compound  space group  system  method  remark  result
cubic SiC  F-43m  Si-site N at the 30° C-core Shockley partial, Burgers vector 1/6⟨112⟩, line along ⟨110⟩, glide plane (111), core structure: glide set, with its core atoms paired along the line, one defect per 12.3 Å of line  HSE06 on r²SCAN geometries  the same calculation in r2SCAN missed its lab check in Si  binding energy to the dislocation (positive = attractive) at a Fermi level 0.53 eV above the VBM 0.83 eV; binding energy to the dislocation (positive = attractive) at a Fermi level 2.23 eV above the VBM 1.97 eV
cubic GaSb  F-43m  substitutional Te on the Sb site at the Sb-core 30° Shockley partial, Burgers vector 1/6⟨112⟩, line along ⟨110⟩, glide plane (111), core structure: glide set, with its core atoms paired along the line, one defect per 17.3 Å of line  HSE06 on r²SCAN geometries  the same calculation in r2SCAN missed its lab check in Si; includes the potential of a charged line, which depends on the cell; an electronic state is unsure  binding energy to the dislocation (positive = attractive) at a Fermi level 0.1 eV above the VBM -0.02 eV; binding energy to the dislocation (positive = attractive) at a Fermi level 0.65 eV above the VBM 0.89 eV
cubic InP  F-43m  lithium interstitial at the P-core 30-degree Shockley partial, Burgers vector 1/6⟨112⟩, line along ⟨110⟩, glide plane (111), core structure: glide set, with its core atoms paired along the line, one defect per 16.7 Å of line  dielectric-dependent r²SCAN hybrid on r²SCAN geometries  the same calculation in r2SCAN missed its lab check in Si; only the best place tried, as it's hardly bound or is repelled; includes the potential of a charged line, which depends on the cell  defect–dislocation binding energy for q = +1, positive for attraction -0.05 eV
cubic GaAs  F-43m  Sb_As at the As core of the Lomer edge dislocation, Burgers vector 1/2⟨110⟩, line along ⟨110⟩, glide plane (001), core structure: 5/7 ring, one defect per 16.0 Å of line  r²SCAN  this method missed its lab check in Si; the crystal between the cell's cores is strongly sheared  binding energy to the dislocation (positive = attractive) at a Fermi level 0.24 eV above the VBM 0.41 eV; binding energy to the dislocation (positive = attractive) at a Fermi level 0.37 eV above the VBM 0.41 eV
Si  Fd-3m  Au on Si's site at the perfect 60° dislocation, Burgers vector 1/2⟨110⟩, line along ⟨110⟩, glide plane (111), core structure: glide set, with a 5/7 ring and its core atoms paired along the line, one defect per 15.4 Å of line  r²SCAN  this method missed its lab check; the clean dislocation would itself be charged  defect–dislocation binding energy for q = 0, positive for attraction 1.59 eV
W  Im-3m  Mn on W's site at the 1/2⟨111⟩ 71° mixed dislocation, Burgers vector 1/2⟨111⟩, line along ⟨111⟩, glide plane (110), one defect per 8.2 Å of line  PBEsol  the same calculation in r2SCAN missed its lab check  segregation energy to the dislocation, sign chosen so that positive means attraction 1.33 eV
ZnS  F-43m  P on S's site at the perfect screw dislocation, Burgers vector 1/2⟨110⟩, line along ⟨110⟩, core structure: shuffle set, in the middle of a six-membered ring, one defect per 15.2 Å of line  r²SCAN  this method missed its lab check in Si  defect–dislocation binding energy for q = -1, positive for attraction 0.15 eV; defect–dislocation binding energy for q = +1, positive for attraction 1.37 eV; defect–dislocation binding energy for q = 0, positive for attraction 0.44 eV
cubic Ge  Fd-3m  Ge-site Al impurity at the 90-degree Shockley partial dislocation, Burgers vector 1/6⟨112⟩, line along ⟨110⟩, glide plane (111), core structure: glide set, with the single-period reconstruction, one defect per 16.1 Å of line  HSE06 on r²SCAN geometries  the same calculation in r2SCAN missed its lab check in Si; an electronic state is unsure  defect–dislocation binding energy for q = -1, positive for attraction 0.32 eV
cubic GaP  F-43m  substitutional O on the P site at the P-core 30° Shockley partial, Burgers vector 1/6⟨112⟩, line along ⟨110⟩, glide plane (111), core structure: glide set, with its core atoms paired along the line, one defect per 15.4 Å of line  r²SCAN  this method missed its lab check in Si; includes the potential of a charged line, which depends on the cell  binding energy to the dislocation (positive = attractive) for a mid-gap Fermi level, charge state -1 at the core and +1 in the bulk 2.17 eV; defect–dislocation binding energy for q = +1, positive for attraction 0.52 eV; defect–dislocation binding energy for q = -1, positive for attraction 2.57 eV
cubic C  Fd-3m  nitrogen interstitial at the Lomer edge dislocation, Burgers vector 1/2⟨110⟩, line along ⟨110⟩, glide plane (001), core structure: 5/7 ring, one defect per 10.1 Å of line  dielectric-dependent r²SCAN hybrid on r²SCAN geometries  the same calculation in r2SCAN missed its lab check in Si; the crystal between the cell's cores is strongly sheared  binding energy to the dislocation (positive = attractive) for a mid-gap Fermi level, charge state -1 at the core and 0 in the bulk 7.33 eV
hexagonal GaN  P6_3mc  substitutional Mg on the Ga site at a pure-edge threading dislocation (b = a), Burgers vector 1/3⟨11-20⟩, line along [0001], glide plane (1-100), core structure: 8 ring, one defect per 10.4 Å of line  HSE06 on r²SCAN geometries  the same calculation in r2SCAN missed its lab check in Si; the clean core has a lower form, which was corrected for  defect–dislocation binding energy for q = -1, positive for attraction 1.11 eV; defect–dislocation binding energy for q = 0, positive for attraction 1.75 eV
cubic Ag  Fm-3m  Ag-site Bi impurity at the edge dislocation (b = 1/2⟨110⟩), Burgers vector b = 1/2⟨110⟩, ξ = ⟨112⟩, glide on (111), linear defect density of 1 per 9.9 Å  r²SCAN on PBEsol geometries  this method missed its lab check  segregation energy to the dislocation, sign chosen so that positive means attraction 0.37 eV